SiO2 in P6222, -1.6% uniaxial strain along [0001] by PBEsol -> CBM effective mass 0.53 m₀ [measured: SiO2 (amorphous): electron mass = 0.5 m_e (film, tunnelling effective mass, thermally grown thin oxide, Fowler-Nordheim tunnelling)]
NaCdI3 in R-3, -1% biaxial strain in the (0001) plane by HSE06 -> CBM effective mass 0.28 m₀